V_O centre in the near-interface region of the SiO2/4H-SiC(11-20) system, within a-SiO2, 4.0 Å beyond interface 2, first shell of 2 Si by r2SCAN meta-GGA (remark: one site in one model; one charge is only metastable; not converged with the cell's size; the same calculation in HSE06 missed its lab check) => thermodynamic transition level ε(+1/0) relative to the 4H-SiC valence band maximum -0.03 eV